cubic GaAs, interstitial fluorine, using elemental reference phases for the atomic chemical potentials by r²SCAN with HSE06 band edges (remark: a lower state may be missing; not checked against measurements) -> defect formation energy at mid-gap -2.18 eV, most stable charge state with the Fermi level at midgap -1 e
gas-phase electron-impact dissociative ionization SiH3(OAc) + e⁻ → OAc⁺ (rearranged) + SiH3 + 2e⁻ by B2GP-PLYP-D3(BJ)//ωB97X-D3(BJ) (remark: not checked against measurements) -> thermochemical threshold at 0 K 12.45 eV
gaseous Zr(SiH3)3, name: tris(silyl)zirconium by ωB97M-V//ωB97X-D3(BJ) (remark: not checked against measurements) -> AEA 2.10 eV
clean Si(111)-2×2 with adatoms, band of the Si-Si stretch of SiH3 bonded to Si (mixed with the motion of the slab's own bonds; one mode per cell) at the reacting site after the step SiH4(g) → SiH3* + H* (at an adatom and the nearest rest atom (bare Si and bare Si)), in-plane cell area of 1.5 nm² by rev-vdW-DF2 (remark: the product may have lower forms) -> mean bond length ⟨r⟩ of the stretching bonds 2.352 Å
perovskite superlattice with SrTiO3 and SrZrO3 layered parallel to the (111) plane, period of 3 + 1 cation planes, relaxed to zero stress, P-1, pseudocubic frame with a ≤ b ≤ c, mechanically clamped single-domain response at 0 K by PBEsol (remark: the same calculation in r2SCAN+rVV10 missed its lab check; omits the quantum motion that keeps real SrTiO3 non-polar) -> dielectric constant κ normal to the layers, averaged over the field range ±1 MV/cm 152, polarization change ΔP⊥ under 1 MV/cm applied normal to the layers 13.39 μC cm⁻², stored energy density ∫E dP from 0 to 1 MV/cm normal to the layers 6.15 J/cm³
reaction Al(Me-amd)(CH3)2* → Al(CH3)2* + Me-amd* on Al-terminated RuAl(100), Me-amd: N,N'-dimethylacetamidinate by RPBE//rev-vdW-DF2 -> energy barrier for the surface reaction from the adsorbed initial state 0.42 eV, transition-state level on the energy profile, with the gas-phase reactant as zero 0.45 eV
α-cristobalite SiO2(101) surface with 4.9 single silanols/nm², etch step (*O)3Sn(OH) + HCl(g) → (*O)3SnCl + H2O(g) (HCl replacing OH; Sn in place of the reacting Si atom), simulation cell of 1.63 nm² by r²SCAN+rVV10 (remark: this method missed its lab check on barriers; a higher saddle may lie on the way; the saddle covers only a later part of the step) -> ΔE‡ relative to the initial state of the path 0.28 eV, ΔE‡ measured from the separated reactants -0.94 eV, overall activation energy (maximum energy rise from any state to any later state, desorption included) 0.70 eV
indium gallium oxide (amorphous, 1 In per 1 Ga), O atom (bonded to 2 In and 1 Ga; to 3 In and 1 Ga without the defect; 2.41 Å from the defect) at an O vacancy (charge +2; the missing O was bonded to 2 In and 1 Ga; nearest metals Ga at 2.5 Å, In at 2.5 Å, In at 2.6 Å, Ga at 2.7 Å and In at 3.4 Å) by r2SCAN (remark: not checked against measurements; a learned potential made the glass; without the cell's charged background, about 0.2 eV higher per unit of positive charge; with the core hole its sign may differ) -> ΔEB(O 1s, initial state) with respect to the pristine-film O average 0.33 eV, initial-state ΔBE(O 1s) vs. the same atom without the defect -0.46 eV
TiN(111), with a full layer of O in the places of the next N, and H on one O in three versus amorphous Si3N4 with 4.3 NH2 and 4.3 NH per nm², initial uptake of MoF6 with no inhibitor, precursor pressure of 10 Pa by transition-state theory on rev-vdW-DF2//r²SCAN+rVV10 (no better than guessing on published processes) (remark: this method missed its lab check on sticking probabilities; first steps on ideal surfaces, not a film's selectivity; one patch of a glass that a learned potential made; the slab has a lower form; this approach missed its lab check on selectivity) -> log₁₀ of the uptake-rate ratio of oxidized TiN to Si3N4 at 250 °C 1.5, log₁₀ of the uptake-rate ratio of oxidized TiN to Si3N4 at 400 °C 1.4, log₁₀ of the uptake-rate ratio of oxidized TiN to Si3N4 at 550 °C 1.2
oxidation of the Si-Si linkage in SiH(SiH3)2-SiH3 (a molecular model of silicon) in aqueous media with HOCl as the oxidant, oxidation by a one-step mechanism, 1 mol dm⁻³ etchant, 3 explicit water molecules added by ωB97M-V/SMD//B3LYP-D4 (remark: this method missed its lab check; the change with temperature is unreliable) -> Gibbs energy of activation at 80 °C taken as the largest increase from the reactants or any preceding minimum 117.9 kJ/mol, common logarithm of the transition-state theory (TST) rate per bond per second in 1 molar etchant at 80 °C -4.6
gaseous InCl(NEt2), name: chloro(diethylamido)indium by binary-encounter-Bethe (BEB) theory on Hartree-Fock orbitals with an ωB97M-V threshold (remark: not checked against measurements) -> rate coefficient for ionization by electron impact (Maxwell–Boltzmann distribution, k_BT_e = 2 eV) 7e-16 m³/s, rate coefficient for ionization by electron impact (Maxwell–Boltzmann distribution, k_BT_e = 3 eV) 4.8e-15 m³/s, rate coefficient for ionization by electron impact (Maxwell–Boltzmann distribution, k_BT_e = 5 eV) 2.8e-14 m³/s, rate coefficient for ionization by electron impact (Maxwell–Boltzmann distribution, k_BT_e = 10 eV) 1.4e-13 m³/s
gaseous RuO2(OH), name: hydroxodioxoruthenium by ωB97M-V//ωB97X-D3(BJ) -> Ru 4d character of the added electron's orbital in the geometry-optimised anion 70 %, O 2p character of the added electron's orbital in the geometry-optimised anion 22 %, Ru 5s character of the added electron's orbital in the geometry-optimised anion 6 %, RMS radius of the excess-electron orbital in the relaxed anion 1.3 Å
amorphous In-Zn oxide (In:Zn = 1:1), O atom (bonded to 3 In and 1 Zn at 1.95 to 2.16 Å), defect-free, quenched sample 3 by LAK on r²SCAN geometries (remark: such values missed their lab check; a learned potential made the glass; the sign means little, as η is near 1) -> NQCC C_Q for ¹⁷O 1.44 MHz
Ag (Fm-3m), free-standing 1.31 nm diameter [100] nanowire, 32 atoms per repeat by r2SCAN -> DOS at EF 0.330 states/(eV atom)
amorphous Hf2Si2O5N2, reaction Hf-N + NH3 → Hf-NH2 + H-N of one molecule with one Hf-N bond, at one 2.33 Å bond picked as typical, with the attacked Hf bonded to 6 O and 1 N, and the leaving N to 1 Si and 3 Hf at angles of 90°, 101° and 114° to the bond by PBE0-D3(BJ) on r²SCAN+rVV10 geometries (remark: barely checked against measurements; a learned potential made the glass; other bonds change too; probably about 0.2 eV too low, to judge by coupled cluster on molecules; the search is unsure in glasses with a metal; includes the molecule's move from another atom, where it may react more easily) -> Ea (from the molecule's lowest state next to the bond) 1.16 eV
Ir(111), with a quarter layer of O in fcc hollows (2×2), C atom (bonded to 3 H and Si; C-Si 1.86 Å; one of 5 alike) of intact adsorbed SiMe3(NHSiMe3), coverage 0.98 per nm² by PBEsol ΔSCF on r²SCAN+rVV10 geometries (remark: not checked against measurements) -> core-level C 1s binding-energy shift (relative to C bonded to 3 H and Si in gaseous SiMe3(NHSiMe3), after adding the adsorbate-free surface's work function) -0.44 eV
amorphous In-Ga-Zn oxide (In:Ga:Zn = 2:1:1), 12 O atoms (those within 4 Å of the defect) at an O vacancy holding one H (charge +1; as H on metal; the missing O was bonded to 3 In and 1 Zn; nearest metals Zn at 1.9 Å, In at 2.2 Å, In at 2.4 Å, In at 2.6 Å and In at 3.5 Å) by r2SCAN (remark: not checked against measurements; a learned potential made the glass; without the cell's charged background, about 0.2 eV higher per unit of positive charge) -> average initial-state O 1s BE shift vs. the same atoms in the defect-free cell 0.05 eV
Cu (#225), free-standing wire, 0.92 nm across and running along [100],, 21-atom repeat unit, axial transport at 300 K by r2SCAN (remark: not checked against measurements) -> ballistic Landauer conductance 10.3 G₀, Sharvin conductance per unit cross section GSh/A 1.19 ×10¹⁵ S/m², ballistic conductance per unit area relative to bulk 1.08, bulk-normalized conductivity (CRTA, same τ as bulk) 0.896
clean W(110) surface with adsorbed C6H5NH2, intact molecule, surface coverage 0.88 nm^-2 by RPA@PBEsol//r²SCAN+rVV10 (remark: not checked against measurements; the RPA's k-mesh may be too coarse) -> E_ads (negative for stable adsorption) -3.18 eV
GaN (P63mc) with Te on 2.08% of the N sites (9.2×10²⁰ cm⁻³), periodic array of neutral dopants, at the undoped r2SCAN lattice by r2SCAN (remark: not checked against measurements) -> ⟨Δa/a⟩ expected on full cell relaxation 0.845 %, stress-free strain along c 0.950 %, eigenstrain perpendicular to the c axis 0.793 %, solute lattice expansion coefficient (linear strain per solute number density) 9.23 Å3, calculated ΔEg from dopant-induced strain only -0.175 eV
TeCl⁺ + Cl + 2e⁻ channel in electron ionization of gaseous TeCl2 by B2GP-PLYP-D3(BJ)//ωB97X-D3(BJ) (remark: not checked against measurements) -> thermochemical threshold at 0 K 11.28 eV
gas-phase dissociation YCl3(NHMe2) → YCl2(NHMe2) + Cl by r²SCAN-D4//ωB97X-D3(BJ) (remark: not checked against measurements) -> bond cleavage energy at 0 K 5.69 eV
(010)-oriented NiSi (Pnma axes, b shortest) with 0.9 fluorine atoms per square nanometer adsorbed on its previously bare surface, surface area of 1.13 nm² per cell by r²SCAN+rVV10 (remark: a rebuilt layer, which a real surface needn't reach; from a provisional projection; the starting surface has a lower form) -> mean ICOHP of the intact Si–Ni back bonds before modification, for surface Si bonded to 1 F of the added atoms -1.83 eV, mean ICOHP per intact Si–Ni back bond in the modified surface, surface Si carrying 1 added F -2.16 eV
single Cu adatom on the Cu/Ta(110) surface alloy with 25% Cu in the top layer by r²SCAN+rVV10 (remark: not checked against measurements; the added element's arrangement is assumed) -> lowest-barrier direction's hop activation energy 0.530 eV